We ran r2SCAN meta-GGA on monoclinic ordered Sr0.5Ca0.5TeO3 (P2_1/c) and found that its ΔEf is -2.09 eV per atom. We ran r2SCAN meta-GGA on CaCu5-type YCo5 and found that its spin polarisation P of the electric current is 60 %, its lowest plasma frequency ωp along any direction is 3.88 eV, its plasma frequency maximized over polarization directions is 4.35 eV, its ρλ figure of merit is 11.6 10⁻¹⁶ Ω m², its best-axis ρλ product is 11.5 10⁻¹⁶ Ω m² and its resistivity × electron MFP, worst axis is 11.6 10⁻¹⁶ Ω m². We ran r2SCAN meta-GGA on BaPt2P2 (P4/mmm) and found that its ΔEf is -0.86 eV per atom. When Li2RhP2 (P4/mbm) is calculated with the learned potential PET-MAD, at its own relaxed structure and not DFT's, the V0 (MLIP-relaxed structure) is 14.13 Å³/atom, the MLIP formation energy (MLIP-relaxed structures) is -0.842 eV per atom and the machine-learned force field energy above the hull of competing phases at MLFF-optimised geometries is -41 meV atom⁻¹.